Calculated properties

According to r2SCAN, tetragonal F₂Rb (I4/mmm, no. 139) (ε_[100] = +1%, uniaxial) has a c-axis lattice parameter of 7.389 Å, a mass per unit volume of 3.643 g cm⁻³, an average nearest-neighbor distance ⟨d_NN⟩ of 2.216 Å, a d_min(Rb–first shell) of 2.711 Å, a longest Rb bond length in the first coordination shell of 2.930 Å and an average Poisson strain of -0.303 %.